DFT results

Calculations on the gas-phase protolysis Ir(EtCp)(chd) + CH3OH → Ir(CH3O)(chd) + EtCpH (EtCpH: 1-ethylcyclopentadiene, chd: 1,3-cyclohexadiene) with transition-state theory with Eckart tunneling on r2SCAN-D4//ωB97X-D3(BJ) (remark: the same calculation in ωB97M-V missed its lab check on rates; part of the path wasn't followed, so the barrier may be higher) yield a log₁₀[k_∞(100 °C)/(cm³ molec⁻¹ s⁻¹)] of -29.8, a log₁₀[k_∞(200 °C)/(cm³ molec⁻¹ s⁻¹)] of -26.6, a log₁₀[k_∞(300 °C)/(cm³ molec⁻¹ s⁻¹)] of -24.4 and a log₁₀[k_∞(400 °C)/(cm³ molec⁻¹ s⁻¹)] of -22.9. With LC-ωPBE, we obtain for a Ga dangling bond (backed by three N) near the interface of Si3N4 on GaN(1-100) (0.7 Å into the GaN from interface 1, total charge 0, reaction: Ga• + H2 → Ga-H + H) (remark: one path at one site in one model; the end was held apart, and is no minimum; a doubtful saddle; no saddle lies above both ends; not checked against measurements) an E_a,rev of 0.00 eV. With r2SCAN meta-GGA, we obtain for Mo adatom on Mo(111) (bcc) (without surface reconstruction) (remark: not checked against measurements; this ideal face wouldn't be stable in equilibrium) a formation energy E_f, bulk reference of 0.10 eV. Calculations on cyclo[CH₂CH₂CH₂CH₂CH₂CH]* → cyclo[CH₂CH₂CH₂CH₂CHCH]* + H* on Si-terminated tetragonal WSi₂(112) with RPBE//rev-vdW-DF2 (remark: not checked against measurements) yield a reaction energy with each species adsorbed separately of 0.28 eV.